1. Ru3WZr2Si3 in Amm2, no. 38, under biaxial strain of +3% in the (001) plane: GGA-PBEsol computed energy band gap 0.0 eV